Computed values

The reaction [C2H2N3]H* + HfCl4 → [C2H2N3]HfCl3* + HCl at a full inhibitor layer of 1,2,4-triazole (bound by triazole → C2H3N3*; 3.8 per nm²) on bare Ru(0001) (1.57 nm² cell, gas at 10 Pa) was studied in transition-state theory on rev-vdW-DF2//r2SCAN+rVV10 (remark: not checked against measurements; from a constrained structure, not a true saddle; the true top may be higher; with estimated vibrations), where its log10(r_net / s⁻¹) per site at 150 °C, competing reactions neglected equals -5.8, its log10(r_net / s⁻¹) per site at 250 °C, competing reactions neglected equals -2.2 and its log10(r_net / s⁻¹) per site at 350 °C, competing reactions neglected equals 0.3. Within transition-state theory on HSE06-D3(BJ)//r2SCAN+rVV10, the reaction O-H* + SiMe3Cl → O-SiMe3* + HCl (SiMe3Cl = chlorotrimethylsilane) on amorphous SiO2 with a methylated surface, used as a model of SiOCH, having 2.8 Si-CH3 and 1.4 OH per square nanometer (supercell area 1.45 nm², p_gas = 10 Pa) (remark: r2SCAN+rVV10 missed its lab check on sticking probabilities; one patch of a glass that a learned potential made; the slab may have a lower form) is found to have a log10(r_net / s⁻¹) per site at 150 °C, competing reactions neglected of -9.5, a log10(r_net / s⁻¹) per site at 250 °C, competing reactions neglected of -7.8, a log10(r_net / s⁻¹) per site at 350 °C, competing reactions neglected of -6.6 and a log10(r_net / s⁻¹) per site at 450 °C, competing reactions neglected of -5.7.